Simulation summary

Calculations on a Zn atom (bonded to 5 O; 3.64 Å from the defect) at interstitial H (charge +1; as a hydroxyl; nearest metals Zn at 2.5 Å, In at 2.5 Å, Ga at 2.7 Å, In at 2.7 Å and In at 2.9 Å) in amorphous indium gallium zinc oxide with an atomic ratio of In:Ga:Zn = 2:1:1 with HSE06 on r2SCAN geometries (remark: such values missed their lab check; a learned potential made the glass; includes a lasting rearrangement of the glass) yield a ⁶⁷Zn quadrupolar coupling constant C_Q of 14.8 MHz.
With HSE06 on r2SCAN geometries, we obtain for an O atom (bonded to 1 In, 1 Ga and 1 Zn; 2.72 Å from the defect) at an O vacancy (charge +2; the missing O was bonded to 1 In and 3 Zn; nearest metals Zn at 2.0 Å, Zn at 2.0 Å, In at 2.4 Å, Zn at 2.5 Å and Zn at 2.9 Å) in amorphous indium gallium zinc oxide with an atomic ratio of In:Ga:Zn = 1:3:6 (remark: such values missed their lab check; a learned potential made the glass) a ¹⁷O quadrupole coupling constant (C_Q) of 4.29 MHz.
With r2SCAN + harmonic transition-state theory, we obtain for an added carbon atom in amorphous W64B20N16 (averaged over cells, tunneling neglected) (remark: not checked against measurements; a cell of the glass isn't fully settled; the settled glass's own saddles weren't calculated, which makes the barrier unsure; an unconverged hop may be higher; a site's energy may be too low, if the glass itself settled; a most stable site has a host atom moved to another place, and a lower one may have been missed; for H in metallic glasses such barriers are mostly above the measured ones; a learned potential made the glass; may be off by several orders of magnitude) a common logarithm of the diffusion coefficient D (m² s⁻¹) at 25 °C of -52.4, a common logarithm of the diffusion coefficient D (m² s⁻¹) at 100 °C of -43.2 and a common logarithm of the diffusion coefficient D (m² s⁻¹) at 400 °C of -26.8.
Calculations on ZrO2:(Y,W) in the polar Pca2₁ phase, on 6.25% and 3.12% of cation sites respectively (fully relaxed, one Zr29Y2WO64 special quasirandom structure (SQS), single-domain, x_1 along the long axis and x_3 along P, with P referenced to fluorite) with HSE (remark: not checked against measurements) yield a second-order elastic constant C11 of 311 GPa, a second-order elastic constant C22 of 382 GPa, a second-order elastic constant C33 of 380 GPa, a second-order elastic constant C23 of 122 GPa, a second-order elastic constant C13 of 87 GPa and a second-order elastic constant C12 of 115 GPa.
Calculations on the (Ca_{Y} + Ca_{Y}) complex in cubic yttria (charge -1, spin 1/2, on the Y site with 6 O at a mean 2.28 Å and the Y site with 6 O at a mean 2.28 Å, about C1 symmetry, nucleus: Ca with 6 O at 2.24 to 2.63 Å, part of the defect, 2.63 Å from the atom with the most spin) with r2SCAN on HSE06 geometries (remark: this charge is never the stable one) yield an eQV_zz/h for ⁴³Ca of -2.08 MHz and a N↑ − N↓ in the atom's Voronoi cell of 0.000 electrons.
Calculations on the N_{i} defect in t-tellurium with r2SCAN+rVV10 with HSE06 band edges (remark: an unsure finite-size correction; a lower state may be missing; a charge may not be stable; unreliable, as a larger cell changes the relaxation energy greatly; this method missed its lab check on levels) yield a lattice reorganization energy λ (e⁻ capture, initial q = 0) of 0.42 eV.
With HSE, we obtain for the (H_{i} + Sc_{Zr}) complex in monoclinic zirconium dioxide (charge -1, spin 1/2, about C1 symmetry, nucleus: H with 1 O at 0.98 Å and 1 Sc at 2.27 Å, part of the defect, 2.6 Å from the atom with the most spin) (remark: this charge is never the stable one) an isotropic ¹H HFCC a_iso of -2.31 MHz, a T(¹H) (A∥ = A_iso + 2T) of -3.55 MHz, a N↑ − N↓ in the atom's Voronoi cell of 0.060 electrons, a s contribution to the site's PAW-sphere spin magnetisation of -0.001 electrons and a N_p↑ − N_p↓ in the atom's PAW sphere of 0.002 electrons.
Calculations on Ni in place of one Si atom 0.3 Å below the Si-terminated C49-TiSi2(021) surface (axes a < c < b) with r2SCAN+rVV10 on rescaled rev-vdW-DF2 geometries (remark: the same calculation in rev-vdW-DF2 missed its lab check on pure metals; the real surface would probably be partly covered by its own adatoms) yield an energy change on replacing one Si with Ni (solid Si and ferromagnetic solid Ni reservoirs) of 0.37 eV and a ΔE_seg (this site minus the equivalent site at 5.1 Å depth) of 0.15 eV.
Calculations on the band of the rock of CH3 bonded to Si (the 3rd highest in wavenumber of 3 such; one mode per cell) at the reacting site after the step Si-H* + SiMe3(NMe2) → Si-SiMe3* + HNMe2 on Si0.5Ge0.5(100)-(2×1), with one H on each dimer atom (1.2 nm² cell) with rev-vdW-DF2 (remark: not checked against measurements; one random arrangement of the alloy; the product may have lower forms) yield an infrared band strength per cell for out-of-plane polarisation of 0.0 km/mol.
With r2SCAN+rVV10, we obtain for polar orthorhombic (Pca21) ZrO2 with Mg on 6.25% of the cation sites and compensating vacancies on 3.12% of the O sites ((111) epitaxial film, biaxial strain of 0%, alloy modelled by one Zr30Mg2O62 SQS, spatially uniform switching via a tetragonal structure) (remark: not checked against measurements; the tetragonal structure is distorted) an energy barrier for polarization reversal of 13.5 meV per formula unit, a ΔE between final and initial polarization states, E_final − E_initial, with dopants kept on their original sites of 0.8 meV per formula unit, a switched charge density along c divided by two (P_s) of 43.9 μC/cm2 and an out-of-plane P_s of 25.4 μC/cm2.
With r²SCAN, we obtain for a regular Si-O bond near the interface of Si4O5N2 on Si(001) (1.4 Å into the amorphous Si4O5N2 from interface 1, total charge 0, reaction: among the atoms of Si-O + H2, a step that breaks H-H and forms Si-H and O-H) (remark: one path at one site in one model; the products have a lower arrangement; not checked against measurements) an E_FS − E(site⁰) − E(H2, gas) of 1.59 eV.
Calculations on a Ga atom (bonded to 4 O; 3.10 Å from the defect) at interstitial H (charge -1; as a hydroxyl; nearest metals Zn at 2.2 Å, Zn at 2.5 Å, Ga at 2.7 Å, Ga at 2.8 Å and Ga at 3.0 Å) in amorphous Ga-Zn oxide (Ga:Zn = 1:1) with r²SCAN (remark: such values missed their lab check; a learned potential made the glass; metals trap two of the electrons) yield a C_Q(⁷¹Ga) of 33.5 MHz and a η (EFG) of 0.52.